According to r2SCAN, Hf3Pt4Si4 in C2/m, #12 has an a-axis length of 7.863 angstrom, a unit-cell parameter b of 12.99 angstrom and a c-axis lattice parameter of 4.002 angstrom.

According to r2SCAN+D3(BJ), WMoS3Se in P-3m1, #164 has an a-axis length of 3.199 angstrom and a c-axis lattice parameter of 25.11 angstrom.

At the r2SCAN level, In substituting for Cd in YbCdGe in P31m (1 in 9) shows an a-axis length of 7.272 angstrom, a c-axis lattice parameter of 4.388 angstrom, an average nearest-neighbor distance at the 12-coordinate dopant site of 3.171 angstrom and a ΔV_atom/V_atom of 0.826 %.

At the r2SCAN level, Sb substituting for Si (site 2 of 5) in W3Mo2Si10 in I4/mmm (2.5% Sb) shows an a-axis length of 3.222 angstrom, a c-axis lattice parameter of 39.17 angstrom, an average nearest-neighbor distance at the 10-coordinate dopant site of 2.705 angstrom and a ΔV_atom/V_atom of 1.193 %.